Calculated properties

The reaction O(surface) + Cl2(g) → 2 Cl(surface) + 1/2 O2(g) on originally bare (010) face of alpha-MoO₃ with 5.4 oxygen atoms removed per square nanometer and 2 Cl put in place of each (A = 1.29 nm² per surface cell) was studied in r²SCAN+rVV10 (remark: not checked against measurements; a rebuilt layer, which a real surface needn't reach; the slab may be too thin), where its mean energy change of the reaction on going from zero to this coverage equals 0.37 eV. Within PBEsol, the Au vacancy at the 60° 1/2⟨110⟩ dislocation in cubic gold [Fm-3m] (1/2⟨110⟩(111) slip system, dislocation line along ⟨110⟩, one defect every 8.7 Å along the dislocation) (remark: the same calculation in r2SCAN missed its lab check in other metals) is found to have a defect–dislocation binding energy, positive for attraction of 0.08 eV. Within r²SCAN, an In atom (bonded to 5 O; 3.24 Å from the defect) at an O vacancy holding one H (charge -1; as H on metal; the missing O was bonded to 1 In, 1 Ga and 1 Zn; nearest metals In at 1.8 Å, Zn at 2.1 Å, Ga at 2.3 Å, In at 3.2 Å and In at 3.3 Å) in a-In–Ga–Zn–O with cation ratio In:Ga:Zn = 2:3:1 (remark: such values missed their lab check, which had only other elements; a learned potential made the glass; it may ionize in a larger cell; metals trap two of the electrons, and in HSE06 such forms are almost never as stable as charge +1; includes a lasting rearrangement of the glass) is found to have a C_Q (e²qQ/h) of ¹¹⁵In of 139 MHz and a quadrupole asymmetry parameter η of 0.88. gaseous WSF3 (name: trifluorosulfidotungsten) was studied in binary-encounter-Bethe (BEB) theory on G0W0 levels//ωB97X-D3(BJ) (remark: not checked against measurements), where its electron collisional ionisation rate coefficient in a Maxwellian plasma with kT_e = 2 eV equals 2.3e-16 m³/s, its electron collisional ionisation rate coefficient in a Maxwellian plasma with kT_e = 3 eV equals 1.9e-15 m³/s, its electron collisional ionisation rate coefficient in a Maxwellian plasma with kT_e = 5 eV equals 1.3e-14 m³/s and its electron collisional ionisation rate coefficient in a Maxwellian plasma with kT_e = 10 eV equals 7e-14 m³/s.